formula  symmetry  case  method  remark  result
amorphous HfO2 with 6.7 OH per nm²  -  surface O atom (bonded to H and Hf, and to Hf of the adsorbate; accepting an H bond from O; 2.1 Å below the adsorbate-free surface's top heavy atom) beside the adsorbed product of the step O-Hf(NMe2)3* + H2O → O-Hf(NMe2)2(OH)* + HNMe2 (earlier: Hf(NMe2)4 binds at O-H and loses NMe2 as HNMe2), coverage 0.84 per nm²  PBEsol ΔSCF on r2SCAN+rVV10 geometries  its lab check passed, but had no case like this; one small patch, and a learned potential made the glass; the product may have lower forms  O 1s BE (vs. E_vac of the adsorbate-free surface, one-point calibration to experiment) 536.19 eV; oxygen 1s core-electron binding energy shift (ΔCEBE) from the same level in the substrate 1.68 eV
N₂H₄* → NH₂NH* + H* on Ru(0001) with 3.1 nm⁻² of preadsorbed N,N'-dimethylacetamidinate  -  1.59 nm² cell, Me-amd: N,N'-dimethylacetamidinate  harmonic transition-state theory on rev-vdW-DF2  this method missed its lab check on clean surfaces' barriers  log10(k1/s⁻¹), forward step, T = 200 °C 7.3; log10(k1/s⁻¹), forward step, T = 300 °C 8.3; log10(k1/s⁻¹), forward step, T = 400 °C 9.0; log10 of the reverse rate constant in s⁻¹ at 300 °C, per site at unit coverages 0.1
reaction Al(N(CH3)2)3* → Al(N(CH3)2)2* + N(CH3)2* on Al/Ni-terminated NiAl(110) precovered with 12.2 Al per nm²  -  slab cell with a surface area of 1.64 nm²  rev-vdW-DF2  this method missed its lab check on clean surfaces' barriers  intrinsic activation energy of the surface step, from the adsorbed reactant 0.60 eV; TS energy vs. gas-phase reactant -1.81 eV; transition-state energy relative to that on the clean surface, both referenced to the gas phase 0.07 eV
amorphous HfSiO4  -  reaction Hf-O + CH3OH → Hf-OCH3 + H-O of one molecule with one Hf-O bond, at one 2.02 Å bond picked as typical, with the attacked Hf bonded to 6 O, and the leaving O to 3 Hf at angles of 113° and 147° to the bond  r2SCAN on r2SCAN+rVV10 geometries  not checked against measurements; a learned potential made the glass; other bonds change too; the search is unsure in glasses with a metal  energy of the pre-reaction complex relative to the gas-phase molecule and the bare glass 0.57 eV
film of SiO₂ on (001) Si₀.₇₅Ge₀.₂₅ fully strained to Si  -  Ge atom (bonded to 2 Si at 2.40 to 2.41 Å and 1 Ge at 2.58 Å; 2.0 Å from the defect's centre; 8.1 Å into the Si0.75Ge0.25 from the other interface) at a Si vacancy (charge 0; 8.9 Å into the Si0.75Ge0.25 from the interface) in a stack  HSE06 hybrid DFT  one small model of the interface; the alloy is an ordered stand-in  q_IAO(Ge) in the ground state -0.04 e
amorphous InGaZnO_x (In/Ga/Zn molar ratio 10/1/1)  -  H that isn't a hydroxyl's at an O vacancy holding one H (charge 0; with one electron trapped on metals)  r2SCAN meta-GGA  not checked against measurements; a learned potential made the glass; such forms are almost never the stable ones; most sites may ionize in a larger cell; some sites have a separate and much higher structure than the next lower charge's  mean ¹H Fermi contact hyperfine coupling across 6 sites 76 MHz; lowest isotropic hyperfine constant of ¹H across 6 sites 14 MHz; isotropic part of the ¹H hyperfine tensor (highest value among 6 sites) 302 MHz; 1σ width of the distribution of ¹H isotropic hyperfine couplings over 6 sites 112 MHz
zinc-blende boron monophosphide  #216  interstitial tantalum atom (Taᵢ), charge state +1  DFT (PBEsol)  from a small supercell, whose images affect the defect strongly  shortest Ta–B distance around Ta (×3) 2.11 Å; Ta–B bond-stretching force constant (3 nearest B neighbours) 13.5 eV/Å²; distance between Ta and its 4th closest B neighbour 2.21 Å; Ta–B stretching force constant for the 4th nearest B atom 13.6 eV/Å²; shortest Ta–P distance around Ta (×3) 2.41 Å; Ta–P bond-stretching force constant (3 nearest P neighbours) 10.2 eV/Å²
Ca/Hf co-substituted AlN in the layered hexagonal phase, kept flat, with cation-site fractions of 16.7% and 16.7%, respectively  -  lattice-matched in plane to wurtzite (0001), biaxially strained by -2%, one SQS supercell (Al₃₂Ca₈Hf₈N₄₈)  r2SCAN meta-GGA  not checked against measurements  a-axis lattice parameter 3.236 Å; c-axis lattice parameter 4.882 Å
amorphous InGaZnO₄ surface model (OH coverage = 6.9 nm⁻²)  -  band of the bend of OH bonded to two Zn (mixed with the bend of OH bonded to Ga; the higher in wavenumber of 2 such; one mode per cell) at the reacting site after the step O-H* + AlMe3 → O-AlMe2* + CH4, 1.2 nm² per periodic cell  DFT (PBEsol)  not checked against measurements; one small patch, and a learned potential made the glass; the product may have lower forms  per-cell infrared absorption intensity for light polarized normal to the surface 0.0 km/mol
amorphous In-Ga-Zn oxide (In:Ga:Zn = 5:1:6)  -  12 O atoms (those within 4 Å of the defect) at an O vacancy holding one H (charge +1; as H on metal; the missing O was bonded to 2 In and 2 Zn; nearest metals In at 1.8 Å, In at 2.1 Å, Zn at 2.4 Å, Zn at 2.7 Å and Zn at 2.9 Å)  r2SCAN meta-GGA  not checked against measurements; a learned potential made the glass; includes a lasting rearrangement of the glass; without the cell's charged background, about 0.2 eV higher per unit of positive charge  mean O 1s ΔBE (initial state, same atoms, defective minus defect-free) 0.12 eV
Si₂H₆ adsorbed on the hydroxylated (0001) surface of wurtzite ZnO with 5.6 bridging OH per nm²  -  molecular adsorbate, areal density 0.92 nm⁻²  r2SCAN+rVV10  the slab has an unscreened polarization field; at best metastable, as a reacted form is lower in r2SCAN+rVV10; a bond of the surface opens  vacuum-level change caused by the adsorbate 1.12 eV
NH₃* → NH₂* + H* on Ir(111) precovered with 2.9 CH₂CHCH₂/nm²  -  slab cell with a surface area of 1.03 nm²  r2SCAN+rVV10//rev-vdW-DF2  the same calculation in rev-vdW-DF2 missed its lab check on clean surfaces' barriers  intrinsic activation energy of the surface step, from the adsorbed reactant 1.17 eV; reverse activation barrier from the separately adsorbed products 1.26 eV; TS energy vs. gas-phase reactant 0.24 eV; transition-state energy relative to that on the clean surface, both referenced to the gas phase 0.31 eV
amorphous InGaO_x (In/Ga = 2/1)  -  In atom (neighbours O at 1.99, 2.03, 2.07 and 2.22 Å; nearest metal Ga at 3.00 Å; 2.51 Å from the defect) at an O vacancy (charge +2; the missing O was bonded to 3 In; nearest metals In at 2.2 Å, In at 2.3 Å, In at 2.5 Å, In at 3.4 Å and In at 3.4 Å)  LAK ΔSCF on r2SCAN geometries  not checked against measurements; a learned potential made the glass; without the cell's charged background, about 0.2 eV higher per unit of positive charge  In 3d XPS binding energy shift vs. the mean over In atoms in the defect-free film 0.71 eV
clean (110) surface of InP  -  reaction Ga(CH3)3(g) → Ga(CH3)2* + CH3* (dissociative adsorption; Ga(CH3)2 goes to the P atom and CH3 to the In atom) at two top atoms that face each other across a trough (bare In and bare P), A_cell = 1.47 nm²  HSE06-D3(BJ)//r2SCAN+rVV10  not checked against measurements  adsorption energy E_ads of the reactant (negative = exothermic) -1.32 eV; reaction energy relative to the separated reactants -1.28 eV
interfacial Hf in the Mo(110)/N-TiN(111) coincidence interface (N-terminated TiN)  -  area per solute 0.98 nm², supercell with 14:13 surface cells, rotation angle 0.8°, in-plane strains in TiN of 0.2% and -2.7%  r2SCAN meta-GGA  not checked against measurements; an idealized interface, with no sites tried inside the TiN; the fracture surfaces are metastable  E_seg,FS (solute, bulk Mo substitutional site to Mo fracture surface, negative if bound) -0.95 eV
substrate-free ZrO₂ film 6 cation layers thick, cut parallel to the (1̄11) plane of the monoclinic P21/c crystal  -  2 H₂O adsorbed on each face and 2 Y for Zr with 1 V_O, all per 44 Å² cell, dopants in the first cation plane at a face  r2SCAN+rVV10  not checked against measurements; sensitive to the arrangement of H; the k-mesh can miss a band edge  depth of the valence band maximum below the vacuum level of the face near the dopants 5.19 eV; ionisation potential of the surface furthest from the dopants 6.64 eV; dopant-side electron affinity 0.97 eV; electron affinity (EA) at the face farther from the dopants 2.42 eV; calculated electronic band gap (counting any surface states) 4.22 eV